Computed values

compound; space group; case; method; d_NN(Pb–Se) at q = +2 [Å]; Pb dopant offset from the lattice site at q = +2 [Å]
zinc-blende ZnSe; No. 216; Pb replacing Zn; r2SCAN; 2.64; 0.08